Relaxed structures from a DFT study of these cases:
- an N vacancy with added 2 F near the interface of SiO2 on the polar faces of Al0.25Ga0.75N
- an N vacancy near the interface of SiO2 on the polar faces of Al0.25Ga0.75N

They can include metastable forms and reference structures, such as a clean host or a free molecule. Learned potentials proposed many of the starting structures, and made any amorphous part.

A periodic cell (Al20F2Ga59H6N74O73Si33, charge +1), relaxed in r2SCAN:
267
Lattice="11.4786 0 0 -0.4415 11.4701 0 0.8757 -0.6175 24.9292" pbc="T T T"
N 2.266 8.847 0.433
N 8.459 7.189 0.498
N 4.588 11.067 0.573
N 9.363 4.168 0.669
N 6.207 4.906 0.729
N 3.261 5.729 0.699
N 0.121 6.456 0.68
N 5.391 7.939 0.669
N 0.997 3.408 0.826
N 10.718 9.57 0.825
N 7.747 10.329 0.827
N 1.839 0.424 0.858
N 10.337 1.146 0.913
N 7.185 1.913 0.853
N 4.094 2.711 0.944
Ga 7.993 5.416 1.236
Ga 1.882 7.039 1.233
Ga 10.257 7.721 1.21
Ga 4.059 9.304 1.187
Ga 6.756 0.093 1.321
Ga 3.707 0.859 1.275
Ga 11.115 4.711 1.308
Ga 7.182 8.523 1.288
Al 1.014 10.074 1.252
Al 0.555 1.672 1.432
Ga 8.974 2.403 1.376
Ga 2.745 3.992 1.399
Al 4.983 6.183 1.353
Al 9.45 10.866 1.403
Ga 5.873 3.184 1.475
N 7.991 5.464 3.229
N 1.933 7.026 3.232
N 10.235 7.735 3.195
N 7.118 8.498 3.24
N 4.067 9.24 3.21
N 1.059 9.998 3.177
N 6.732 0.106 3.288
N 3.686 0.872 3.272
N 0.585 1.669 3.301
N 8.929 2.425 3.327
N 2.766 4.018 3.339
N 11.13 4.707 3.262
N 4.965 6.232 3.261
N 9.405 10.811 3.283
N 5.867 3.226 3.393
Ga 1.902 0.344 3.832
Ga 0.126 6.497 3.841
Al 5.385 7.997 3.836
Al 2.336 8.772 3.844
Ga 10.74 9.515 3.826
Ga 10.279 1.145 3.885
Ga 7.166 1.898 3.933
Ga 4.078 2.681 3.908
Ga 0.992 3.461 3.919
Ga 9.352 4.231 3.893
Al 6.276 4.993 3.9
Al 3.221 5.765 3.884
Ga 8.473 7.236 3.862
Ga 7.622 10.286 3.872
Ga 4.531 11.035 3.881
N 1.88 0.361 5.792
N 10.264 1.139 5.827
N 9.4 4.243 5.848
N 6.275 4.989 5.806
N 3.188 5.775 5.799
N 0.145 6.473 5.825
N 8.474 7.262 5.822
N 5.372 8.034 5.758
N 2.353 8.753 5.78
N 10.726 9.53 5.782
N 7.577 10.323 5.838
N 7.141 1.87 5.882
N 4.067 2.685 5.86
N 0.956 3.477 5.859
N 4.551 11.026 5.895
Al 6.745 0.115 6.413
Ga 3.631 0.891 6.394
Ga 0.557 1.658 6.417
Ga 8.936 2.433 6.412
Al 11.139 4.726 6.426
Al 1.88 6.999 6.396
Ga 10.256 7.753 6.413
Al 4.086 9.244 6.385
Ga 1.006 10.046 6.408
Ga 9.384 10.805 6.388
Ga 5.842 3.212 6.476
Ga 2.738 3.985 6.452
Ga 8.032 5.482 6.489
Ga 4.962 6.258 6.489
Ga 7.133 8.521 6.461
N 6.725 0.135 8.348
N 8.921 2.424 8.337
N 11.139 4.705 8.318
N 1.89 6.987 8.306
N 4.123 9.234 8.335
N 9.371 10.801 8.328
N 3.618 0.913 8.392
N 0.587 1.621 8.359
N 2.777 3.936 8.409
N 7.978 5.46 8.449
N 10.221 7.778 8.362
N 7.085 8.502 8.438
N 1.008 10.113 8.386
N 5.802 3.245 8.453
N 5.006 6.264 8.497
Ga 4.503 11.062 8.645
Ga 10.249 1.134 8.907
Ga 0.081 6.498 8.926
Ga 2.319 8.778 8.899
Al 1.884 0.409 8.959
Ga 7.164 1.949 8.979
Al 4.067 2.681 8.983
Ga 0.979 3.425 9.007
Ga 9.372 4.202 8.991
Ga 3.218 5.716 9.047
Ga 10.687 9.549 8.98
Ga 7.614 10.293 8.962
Al 6.272 4.976 9.136
Ga 8.468 7.248 9.073
Al 5.385 8.017 9.136
N 10.215 1.153 10.808
N 4.04 2.679 10.84
N 11.589 6.539 10.847
N 1.874 0.437 10.86
N 7.225 1.964 10.931
N 9.396 4.151 10.91
N 2.291 8.756 10.85
N 7.644 10.312 10.884
N 0.939 3.343 10.958
N 8.487 7.255 11.014
N 10.711 9.582 10.975
N 6.277 4.956 11.111
N 3.143 5.767 11.059
N 5.312 8.079 11.105
F 4.36 10.817 11.139
Al 1.808 7.012 11.278
Ga 1.02 10.114 11.295
Al 0.452 1.571 11.479
Al 9.005 2.431 11.523
Ga 11.159 4.725 11.502
Ga 9.402 10.865 11.509
Ga 7.022 0.246 11.607
Ga 5.79 3.124 11.617
Ga 2.672 3.943 11.672
Ga 8.136 5.439 11.693
Ga 10.264 7.759 11.725
Ga 7.174 8.539 11.656
Ga 3.472 1.159 11.782
Ga 4.942 6.23 11.842
Al 3.886 9.133 11.804
O 11.61 0.924 13.066
O 5.329 2.111 13.093
O 6.762 -0.305 13.247
O 9.211 2.106 13.213
H 2.765 3.679 13.176
O 11.437 5.201 13.226
H 10.487 7.914 13.232
F 3.263 0.284 13.275
O 3.01 8.971 13.297
O 8.76 5.293 13.383
O 7.56 8.823 13.418
O 8.991 11.035 13.644
O 4.96 6.247 13.664
Si 10.236 1.071 13.914
Si 7.46 10.301 14.022
Si 10.153 5.243 14.204
Si 5.364 2.298 14.712
O 6.476 3.478 14.936
Si 3.155 9.094 14.93
Si 4.302 6.266 15.149
O 4.364 10.134 15.077
O 3.855 2.632 15.181
O 10.285 3.948 15.16
O 3.136 5.124 15.209
O 10.189 6.519 15.226
O 10.657 1.418 15.425
O 3.527 7.637 15.456
O 6.965 10.405 15.547
O 5.84 1.037 15.588
O 1.274 3.143 15.635
Si 2.802 3.667 15.83
O 1.843 9.501 15.803
Si 5.453 10.938 15.935
Si 11.182 2.889 15.962
O 7.954 5.444 16.046
Si 7.299 3.95 16.248
O 5.36 6.201 16.396
Si 9.079 6.598 16.391
O 8.672 8.176 16.59
O 10.896 9.649 16.707
O 8.35 2.842 16.777
Si 0.965 9.389 17.173
O 3.079 3.755 17.398
Si 9.466 9.332 17.426
O 10.817 2.976 17.545
O 6.212 4.038 17.456
O 5.082 10.631 17.459
O 8.548 10.644 17.724
Si 5.793 5.556 17.837
O 9.655 6.162 17.841
O 1.074 7.954 17.966
Si 9.287 2.851 18.116
O 1.459 10.554 18.215
O 7.097 6.158 18.638
Si 3.197 4.592 18.758
O 4.517 5.539 18.813
O 1.921 5.568 18.908
O 9.892 8.838 18.914
Si 5.466 -0.388 19.007
O 9.135 1.49 18.952
Si 8.63 5.686 19.009
Si 8.536 0.001 19.072
O 8.823 4.073 19.089
O 4.507 0.915 19.163
O 6.964 0.084 19.335
Si 1.471 7.071 19.287
Si 1.703 -0.384 19.745
O 4.537 9.769 19.849
O 3.347 3.429 19.85
O 2.095 1.166 19.976
O 2.724 7.811 19.994
Si 3.566 1.857 20.108
Si 10.006 9.779 20.238
O 11.209 10.844 20.17
O 9.077 6.386 20.389
O 11.727 6.842 20.357
O 8.684 10.685 20.366
Si 3.329 9.123 20.718
O 2.171 10.249 20.787
Si 10.334 7.081 21.133
O 10.182 8.673 21.381
O 4.299 1.912 21.545
O 5.766 -0.236 22.081
O 3.653 8.693 22.262
Si 5.227 1.172 22.608
O 10.199 6.461 22.667
O 6.16 8.64 23.138
O 5.328 4.186 23.217
O 1.543 7.32 23.221
O 11.491 4.225 23.28
O 2.729 4.721 23.322
O 6.427 1.943 23.389
O 10.143 1.908 23.38
O 8.765 4.118 23.359
O 7.405 6.261 23.386
O 1.526 0.895 23.485
O 4.677 6.613 23.517
O 8.733 8.335 23.545
Si 2.675 8.395 23.535
Ga 5.995 10.373 23.502
O 8.177 -0.551 23.563
Ga 1.153 5.579 23.644
O 10.316 10.359 23.616
Ga 7.002 3.732 23.703
Si 8.963 6.752 23.682
O 1.962 9.871 23.668
O 4.115 0.643 23.753
Si 10.184 3.458 23.777
Si 4.182 5.085 23.819
Si 6.146 7.238 23.813
Ga 11.257 0.604 23.852
Si 2.687 -0.048 24.022
Si 8.839 9.863 23.979
H 1.899 2.782 24.729
H 11.539 9.042 24.732
H 8.019 1.269 24.756
H 5.069 2.144 24.86

A periodic cell (Al20F2Ga59H6N74O73Si33, charge +1), relaxed in r2SCAN:
267
Lattice="11.4786 0 0 -0.4415 11.4701 0 0.8757 -0.6175 24.9292" pbc="T T T"
N 2.262 8.842 0.433
N 8.455 7.184 0.498
N 4.584 11.062 0.573
N 9.359 4.163 0.67
N 6.203 4.902 0.729
N 3.256 5.724 0.7
N 0.117 6.452 0.681
N 5.387 7.935 0.67
N 0.992 3.403 0.826
N 10.714 9.566 0.825
N 7.743 10.325 0.828
N 1.835 0.42 0.859
N 10.333 1.141 0.914
N 7.181 1.908 0.853
N 4.09 2.707 0.944
Ga 7.989 5.411 1.236
Ga 1.878 7.034 1.234
Ga 10.253 7.716 1.211
Ga 4.055 9.299 1.188
Ga 6.752 0.088 1.321
Ga 3.703 0.854 1.276
Ga 11.111 4.706 1.309
Ga 7.178 8.519 1.288
Al 1.01 10.07 1.252
Al 0.551 1.668 1.432
Ga 8.97 2.398 1.376
Ga 2.741 3.987 1.4
Al 4.979 6.179 1.353
Al 9.446 10.861 1.404
Ga 5.869 3.179 1.475
N 7.987 5.459 3.229
N 1.929 7.022 3.233
N 10.23 7.731 3.195
N 7.113 8.494 3.24
N 4.063 9.236 3.21
N 1.055 9.994 3.177
N 6.728 0.101 3.288
N 3.682 0.867 3.272
N 0.581 1.664 3.301
N 8.925 2.421 3.327
N 2.761 4.014 3.339
N 11.126 4.703 3.262
N 4.961 6.228 3.261
N 9.401 10.807 3.284
N 5.863 3.221 3.394
Ga 1.898 0.34 3.833
Ga 0.122 6.493 3.842
Al 5.381 7.993 3.837
Al 2.332 8.768 3.845
Ga 10.736 9.511 3.826
Ga 10.275 1.14 3.886
Ga 7.162 1.894 3.934
Ga 4.074 2.677 3.908
Ga 0.988 3.457 3.92
Ga 9.348 4.226 3.893
Al 6.272 4.988 3.901
Al 3.216 5.761 3.885
Ga 8.469 7.232 3.863
Ga 7.618 10.282 3.873
Ga 4.527 11.03 3.881
N 1.876 0.357 5.792
N 10.26 1.135 5.827
N 9.396 4.239 5.848
N 6.271 4.985 5.806
N 3.184 5.771 5.799
N 0.141 6.468 5.825
N 8.47 7.258 5.823
N 5.368 8.03 5.758
N 2.349 8.749 5.781
N 10.722 9.525 5.782
N 7.573 10.319 5.839
N 7.137 1.866 5.883
N 4.062 2.68 5.861
N 0.952 3.472 5.859
N 4.547 11.022 5.895
Al 6.741 0.111 6.414
Ga 3.627 0.886 6.395
Ga 0.553 1.654 6.417
Ga 8.931 2.429 6.413
Al 11.135 4.721 6.427
Al 1.876 6.995 6.396
Ga 10.252 7.749 6.414
Al 4.082 9.239 6.386
Ga 1.002 10.042 6.408
Ga 9.38 10.8 6.389
Ga 5.838 3.207 6.477
Ga 2.734 3.981 6.453
Ga 8.027 5.477 6.49
Ga 4.958 6.253 6.489
Ga 7.129 8.517 6.462
N 6.721 0.131 8.348
N 8.917 2.42 8.338
N 11.135 4.7 8.318
N 1.886 6.983 8.306
N 4.119 9.229 8.335
N 9.367 10.796 8.328
N 3.614 0.909 8.392
N 0.583 1.616 8.359
N 2.773 3.931 8.409
N 7.973 5.456 8.449
N 10.217 7.774 8.363
N 7.08 8.498 8.438
N 1.004 10.109 8.387
N 5.798 3.241 8.454
N 5.002 6.259 8.498
Ga 4.499 11.058 8.645
Ga 10.245 1.13 8.907
Ga 0.077 6.494 8.926
Ga 2.315 8.774 8.899
Al 1.88 0.405 8.96
Ga 7.159 1.944 8.98
Al 4.063 2.677 8.984
Ga 0.975 3.421 9.007
Ga 9.368 4.198 8.991
Ga 3.214 5.712 9.048
Ga 10.683 9.544 8.981
Ga 7.61 10.289 8.962
Al 6.267 4.972 9.136
Ga 8.463 7.244 9.074
Al 5.381 8.013 9.136
N 10.21 1.148 10.808
N 4.036 2.675 10.841
N 11.585 6.535 10.848
N 1.871 0.433 10.861
N 7.22 1.96 10.931
N 9.392 4.146 10.91
N 2.286 8.752 10.85
N 7.64 10.308 10.884
N 0.934 3.339 10.958
N 8.483 7.251 11.014
N 10.707 9.578 10.976
N 6.272 4.951 11.112
N 3.139 5.763 11.059
N 5.308 8.075 11.105
F 4.356 10.812 11.14
Al 1.804 7.008 11.279
Ga 1.016 10.111 11.296
Al 0.448 1.567 11.479
Al 9 2.427 11.523
Ga 11.155 4.721 11.502
Ga 9.398 10.86 11.509
Ga 7.018 0.242 11.607
Ga 5.785 3.12 11.618
Ga 2.667 3.939 11.672
Ga 8.131 5.435 11.693
Ga 10.26 7.755 11.726
Ga 7.17 8.534 11.656
Ga 3.469 1.155 11.784
Ga 4.938 6.225 11.843
Al 3.881 9.128 11.805
O 11.605 0.92 13.066
O 5.322 2.104 13.092
O 6.758 -0.309 13.247
O 9.206 2.101 13.214
H 2.758 3.675 13.176
O 11.431 5.196 13.227
H 10.483 7.91 13.233
F 3.256 0.275 13.274
O 3.004 8.963 13.297
O 8.754 5.287 13.383
O 7.555 8.818 13.419
O 8.986 11.03 13.644
O 4.954 6.243 13.664
Si 10.23 1.066 13.914
Si 7.456 10.297 14.022
Si 10.146 5.238 14.204
Si 5.357 2.291 14.712
O 6.47 3.471 14.935
Si 3.149 9.088 14.929
Si 4.296 6.26 15.149
O 4.361 10.125 15.074
O 3.849 2.626 15.181
O 10.279 3.943 15.16
O 3.131 5.118 15.209
O 10.182 6.514 15.226
O 10.651 1.412 15.425
O 3.518 7.631 15.456
O 6.96 10.4 15.548
O 5.832 1.03 15.587
O 1.268 3.138 15.635
Si 2.795 3.66 15.83
O 1.838 9.497 15.803
Si 5.447 10.931 15.934
Si 11.176 2.883 15.962
O 7.946 5.439 16.046
Si 7.292 3.944 16.247
O 5.354 6.197 16.397
Si 9.072 6.592 16.391
O 8.665 8.17 16.59
O 10.89 9.643 16.705
O 8.343 2.836 16.777
Si 0.959 9.384 17.172
O 3.072 3.748 17.398
Si 9.46 9.326 17.425
O 10.81 2.971 17.545
O 6.205 4.032 17.455
O 5.073 10.623 17.457
O 8.543 10.639 17.723
Si 5.786 5.55 17.836
O 9.648 6.156 17.841
O 1.069 7.949 17.965
Si 9.28 2.846 18.116
O 1.451 10.548 18.215
O 7.09 6.152 18.638
Si 3.19 4.586 18.758
O 4.51 5.533 18.812
O 1.914 5.562 18.908
O 9.887 8.834 18.913
Si 5.459 -0.394 19.006
O 9.129 1.485 18.951
Si 8.623 5.68 19.009
Si 8.529 -0.004 19.07
O 8.816 4.067 19.089
O 4.5 0.909 19.162
O 6.957 0.079 19.332
Si 1.464 7.066 19.287
Si 1.696 -0.39 19.746
O 4.531 9.764 19.848
O 3.34 3.423 19.85
O 2.089 1.16 19.977
O 2.718 7.805 19.993
Si 3.561 1.851 20.108
Si 9.999 9.774 20.237
O 11.203 10.838 20.171
O 9.07 6.38 20.388
O 11.72 6.838 20.356
O 8.677 10.679 20.364
Si 3.322 9.117 20.718
O 2.164 10.243 20.787
Si 10.328 7.076 21.132
O 10.174 8.668 21.381
O 4.295 1.906 21.544
O 5.762 -0.241 22.08
O 3.647 8.687 22.262
Si 5.223 1.167 22.608
O 10.194 6.456 22.667
O 6.155 8.636 23.138
O 5.323 4.181 23.217
O 1.538 7.315 23.222
O 11.487 4.221 23.28
O 2.725 4.716 23.323
O 6.423 1.939 23.389
O 10.139 1.903 23.381
O 8.761 4.113 23.36
O 7.4 6.256 23.387
O 1.522 0.891 23.486
O 4.673 6.608 23.517
O 8.728 8.33 23.546
Si 2.67 8.39 23.535
Ga 5.991 10.369 23.503
O 8.173 -0.556 23.563
Ga 1.149 5.574 23.645
O 10.311 10.354 23.615
Ga 6.998 3.727 23.703
Si 8.958 6.747 23.683
O 1.958 9.866 23.668
O 4.111 0.638 23.752
Si 10.18 3.453 23.777
Si 4.178 5.081 23.82
Si 6.141 7.234 23.814
Ga 11.252 0.599 23.853
Si 2.683 -0.052 24.023
Si 8.835 9.859 23.98
H 1.895 2.777 24.729
H 11.535 9.039 24.732
H 8.015 1.264 24.756
H 5.064 2.139 24.86

A periodic cell (Al20F2Ga59H6N74O73Si33, charge +1), relaxed in r2SCAN:
267
Lattice="11.4786 0 0 -0.4415 11.4701 0 0.8757 -0.6175 24.9292" pbc="T T T"
N 2.276 8.921 0.447
N 8.472 7.263 0.532
N 4.607 11.15 0.582
N 9.382 4.243 0.694
N 6.22 4.981 0.74
N 3.275 5.804 0.731
N 0.136 6.528 0.717
N 5.408 8.02 0.697
N 1.021 3.485 0.848
N 10.744 9.651 0.847
N 7.773 10.412 0.846
N 1.873 0.505 0.858
N 10.362 1.216 0.933
N 7.206 1.994 0.862
N 4.119 2.784 0.938
Ga 10.279 7.8 1.242
Ga 4.078 9.387 1.205
Ga 6.778 0.174 1.336
Ga 3.737 0.939 1.303
Ga 11.136 4.782 1.341
Ga 8.007 5.486 1.265
Ga 1.9 7.115 1.266
Ga 7.201 8.606 1.318
Al 1.041 10.156 1.278
Al 0.584 1.749 1.449
Ga 8.999 2.478 1.398
Ga 2.773 4.063 1.427
Al 5.003 6.26 1.379
Al 9.476 10.941 1.435
Ga 5.891 3.264 1.493
N 10.269 7.818 3.224
N 4.105 9.327 3.224
N 1.098 10.084 3.198
N 6.771 0.192 3.298
N 3.725 0.963 3.288
N 0.625 1.755 3.32
N 8.967 2.512 3.348
N 11.166 4.789 3.291
N 8.023 5.546 3.26
N 5 6.316 3.289
N 1.97 7.111 3.261
N 7.153 8.582 3.266
N 9.444 10.893 3.311
N 5.897 3.311 3.411
N 2.804 4.101 3.365
Ga 1.946 0.431 3.857
Ga 10.318 1.231 3.907
Ga 4.114 2.767 3.948
Ga 9.391 4.317 3.926
Al 6.31 5.077 3.934
Al 3.259 5.849 3.918
Ga 0.163 6.58 3.871
Ga 8.508 7.321 3.897
Al 5.422 8.085 3.866
Al 2.381 8.86 3.87
Ga 10.78 9.597 3.857
Ga 7.658 10.371 3.895
Ga 4.572 11.123 3.904
Ga 7.201 1.985 3.95
Ga 1.032 3.549 3.952
N 1.942 0.452 5.809
N 10.317 1.235 5.848
N 6.318 5.078 5.845
N 3.24 5.863 5.838
N 0.201 6.56 5.849
N 5.425 8.127 5.788
N 2.414 8.846 5.8
N 10.781 9.611 5.811
N 7.188 1.967 5.892
N 4.11 2.78 5.903
N 1.009 3.577 5.897
N 9.456 4.341 5.882
N 8.522 7.351 5.859
N 7.631 10.41 5.853
N 4.61 11.124 5.894
Al 6.803 0.208 6.434
Ga 3.698 0.971 6.439
Ga 0.621 1.748 6.423
Ga 8.977 2.529 6.429
Al 1.933 7.097 6.421
Ga 10.313 7.828 6.447
Al 4.149 9.354 6.424
Ga 1.069 10.137 6.427
Ga 9.435 10.895 6.401
Ga 5.892 3.296 6.514
Ga 2.789 4.082 6.507
Al 11.194 4.828 6.476
Ga 8.078 5.57 6.525
Ga 5.013 6.359 6.53
Ga 7.183 8.617 6.503
N 6.829 0.236 8.334
N 1.953 7.098 8.324
N 9.45 10.901 8.338
N 3.695 1.009 8.417
N 0.669 1.72 8.36
N 8.971 2.531 8.35
N 11.206 4.819 8.384
N 10.297 7.834 8.395
N 4.205 9.353 8.351
N 1.084 10.207 8.396
N 5.857 3.326 8.499
N 2.828 4.051 8.5
N 8.025 5.546 8.486
N 7.151 8.603 8.491
N 5.063 6.374 8.557
Ga 4.612 11.178 8.776
Ga 10.324 1.255 8.877
Ga 2.414 8.877 8.926
Ga 10.759 9.62 8.946
Al 1.964 0.506 8.982
Ga 7.23 2.023 9.025
Al 4.127 2.759 9.02
Ga 1.006 3.501 9.03
Ga 9.428 4.294 9.027
Ga 0.192 6.614 9.044
Ga 7.696 10.403 8.999
Ga 3.262 5.88 9.092
Ga 8.533 7.332 9.103
Al 6.319 5.059 9.173
Al 5.433 8.147 9.193
F 5.354 -0.252 10.692
N 10.315 1.323 10.754
N 2.392 8.872 10.844
N 1.922 0.512 10.873
N 4.055 2.787 10.903
N 9.468 4.223 10.945
N 10.792 9.623 10.913
N 7.811 10.409 10.94
N 7.28 2.023 11.005
N 0.265 6.653 10.982
N 8.555 7.309 11.041
N 0.99 3.409 11.057
N 6.318 5.002 11.152
N 3.204 5.91 11.164
N 5.341 8.218 11.19
Ga 1.085 10.185 11.185
Ga 2.736 4.082 11.332
Ga 9.598 11.01 11.392
Ga 11.216 4.84 11.542
Ga 7.048 0.255 11.64
Al 0.518 1.57 11.576
Al 9.061 2.487 11.558
Ga 5.822 3.134 11.642
Ga 8.179 5.497 11.7
Al 1.929 7.23 11.672
Ga 10.33 7.86 11.749
Ga 7.26 8.632 11.674
Ga 5.044 6.331 11.874
Al 3.841 9.186 11.997
Ga 3.39 1.326 12.062
F 3.442 10.821 12.549
O 11.314 0.45 12.919
H 2.347 1.83 13.14
O 5.135 1.942 13.075
O 9.202 1.95 13.215
O 2.692 8.233 13.216
O 6.277 11.017 13.234
O 11.42 5.172 13.308
H 10.515 8.027 13.266
O 8.709 5.164 13.397
O 7.602 8.735 13.446
O 5.107 6.355 13.702
Si 10.102 0.851 13.992
Si 7.342 10.159 14.132
Si 10.095 5.154 14.223
O 8.774 10.97 14.208
Si 5.214 2 14.725
O 3.342 4.753 14.716
O 4.082 9.658 14.818
Si 2.881 8.568 14.874
O 6.354 3.143 14.98
Si 4.335 6.028 15.078
O 10.216 3.848 15.168
O 3.731 2.312 15.291
O 10.07 6.415 15.25
O 10.8 1.337 15.351
O 5.551 0.617 15.45
O 3.297 7.188 15.537
O 1.234 3.139 15.58
O 6.593 9.986 15.559
Si 2.787 3.557 15.684
O 1.65 9.141 15.736
Si 5.084 10.514 15.797
Si 11.16 2.813 15.935
O 7.834 5.222 16.018
Si 7.2 3.723 16.247
O 5.281 5.945 16.403
Si 8.925 6.41 16.379
O 8.459 7.967 16.57
O 10.758 9.36 16.617
O 8.303 2.652 16.728
Si 0.805 9.147 17.14
O 3.067 4.05 17.16
Si 9.317 9.125 17.329
O 4.574 10.273 17.301
O 10.768 2.821 17.518
O 6.143 3.816 17.483
O 8.481 10.5 17.533
O 9.549 5.985 17.812
Si 5.725 5.339 17.866
O 0.975 7.772 18.006
Si 9.232 2.676 18.074
O 1.28 10.38 18.112
O 7.032 5.951 18.645
Si 3.111 4.505 18.69
O 9.718 8.668 18.834
Si 4.802 10.853 18.806
O 6.779 -0.162 18.906
Si 8.373 -0.181 18.861
O 9.003 1.3 18.863
O 4.475 5.37 18.88
O 4.363 0.728 18.998
O 1.812 5.404 18.978
Si 8.573 5.497 19.011
O 8.771 3.883 19.064
Si 1.396 6.919 19.336
O 3.163 3.167 19.55
Si 1.087 10.88 19.666
O 4.396 9.655 19.824
O 2.009 0.923 19.969
Si 3.466 1.658 19.985
O 2.708 7.594 19.996
O 11.008 10.718 20.042
Si 9.803 9.649 20.129
O 8.445 10.51 20.193
O 9.04 6.191 20.386
O 11.66 6.772 20.415
Si 3.212 8.964 20.69
O 1.936 9.957 20.681
Si 10.234 6.992 21.131
O 9.987 8.583 21.304
O 4.287 1.852 21.366
O 5.754 -0.22 22.06
O 3.596 8.647 22.237
Si 5.216 1.215 22.519
O 10.142 6.469 22.691
O 6.139 8.712 23.163
O 6.426 2.006 23.267
O 5.305 4.225 23.252
O 11.494 4.295 23.299
O 2.728 4.815 23.347
O 1.479 7.411 23.286
O 10.159 1.969 23.41
O 8.759 4.155 23.382
O 7.401 6.326 23.418
O 1.532 0.967 23.499
O 4.692 6.67 23.548
Ga 6.008 10.454 23.508
O 8.194 -0.487 23.566
O 8.733 8.4 23.583
Si 2.655 8.455 23.556
O 2.018 9.963 23.645
O 10.331 10.416 23.602
O 4.111 0.769 23.699
Ga 6.994 3.773 23.701
Ga 1.146 5.652 23.684
Si 8.95 6.818 23.729
Si 10.189 3.521 23.802
Si 6.149 7.313 23.845
Ga 11.27 0.66 23.873
Si 4.184 5.154 23.856
Si 2.713 0.042 24.023
Si 8.857 9.933 23.998
H 8.058 1.349 24.764
H 1.922 2.865 24.751
H 11.561 9.116 24.753
H 5.066 2.207 24.85
